Calculated properties

Calculations on the isolated Cr adatom on Pd(111) at an A step (square microfacet) with transition-state theory on r²SCAN+rVV10 with PBEsol's prefactor (remark: this method missed its lab check on barriers; the slab's magnetism may be an artefact) yield a rate per path of descending the step by a hop (25 °C) of 560 s⁻¹, a rate per path of descending the step by a hop (100 °C) of 49000 s⁻¹, a rate per path of descending the step by a hop (250 °C) of 7.8e+06 s⁻¹ and a rate per path of descending the step by a hop (400 °C) of 1.3e+08 s⁻¹. Calculations on the isolated Ag adatom on Ru(0001) at an A step (square microfacet) with transition-state theory on PBEsol (remark: the same calculation in r2SCAN+rVV10 missed its lab check on barriers) yield a rate per path of descending the step by a hop (25 °C) of 170000 s⁻¹, a rate per path of descending the step by a hop (100 °C) of 4.1e+06 s⁻¹, a rate per path of descending the step by a hop (250 °C) of 1.5e+08 s⁻¹ and a rate per path of descending the step by a hop (400 °C) of 1.2e+09 s⁻¹.